Simulation summary

* cubic Hf6PtSn in Pm-3, iridium on the platinum site, substituted fraction x = 1/4: GAM substitution energy 0.37 eV
* trigonal YCu2As2 in P-3m1: PET-OMat-S (machine-learned potential) lowest zone-center optical phonon frequency (negative if imaginary) 72.24 cm^-1
* monoclinic Mg4Ga2BiSbN8 in Pm: DFT (r2SCAN) average volume per atom 13.2 A^3/atom
* hexagonal LaPdAs in P63/mmc, zinc on the arsenic site, substituted fraction x = 1/8: MACE-MPA-0 (machine-learned potential) substitution energy 2.13 eV
* (11-20)-oriented rhombohedral Y2PTe surface in R-3m, 6.1 Å slab: DFT (PBEsol) surface formation energy 1.25 J m⁻²
* cubic Sr2AlNbO6 (strontium aluminum niobate) in Fm-3m, iron on the niobium site, substituted fraction x = 1/4: DFT (r2SCAN) cell parameter a 7.737 Å, mean dopant–neighbour distance over the 6 closest atoms 1.881 Å, change in cell volume per atom -2.000 %
* α-iron disilicide, ruthenium on the silicon site, substituted fraction x = 1/16: hybrid DFT (HSE06) (remark: doubtful: it includes the strain energy of another functional's geometry) substitution energy 0.99 eV
* Sc4Te4Se in C2/m, (110) surface, 7.5 Å film: r²SCAN+SOC work function 3.81 eV
* trigonal AlNbCN in P3m1, boron on the carbon site, substituted fraction x = 1/9: r²SCAN+D3(BJ)-ATM substitution energy 0.86 eV
* (100)-oriented tetragonal NaAg2Cl3 surface in I4/mmm, 5.8 Å slab: DFT (r2SCAN) electron affinity χ 3.51 eV
* monoclinic ZnAl2SnN4 in Pm: DFT (PBEsol) (remark: doubtful) static dielectric constant κ 10.8
* orthorhombic Au2Cu3Zn3 in Pmmm: hybrid DFT (HSE06) near-Fermi-level density of states (DOS, window half-width ≈ 0.4 eV) 0.225 states/eV per atom
* cubic TaIr7 in Fm-3m, neutral carbon in an interstitial position, periodic cell with 32 atoms: DFT (r2SCAN) near-Fermi-level density of states (DOS, window half-width ≈ 0.4 eV) 0.668 states/eV per atom
* tetragonal Y2SiSe in P4/mmm: DFT (PBEsol) near-Fermi-level density of states (DOS, window half-width ≈ 0.4 eV) 0.265 states/eV per atom
* ordered Hf0.6Ti0.4Se1.6Te0.4, chlorine on the selenium site (site 1 of 8) in a sheet, substituted fraction x = 1/16: optPBE-vdW work function 5.20 eV
* delafossite ScCuO2 in R-3m, Te substituting for Cu, 1 in 7: DD-PBE0 calculated electronic gap between occupied and empty levels 0.000 eV